Calculations on Ni on Hf's site in monoclinic HfO2 (P21/c) (net spin 1 μB at charge +1 and 2 μB at charge 0) with DD-r2SCAN (remark: the same atoms are lower as another defect; the spin is unsure; the host also self-traps holes; such values missed their lab check) yield a vertical photoionization energy (hole release from charge +1) of 2.08 eV.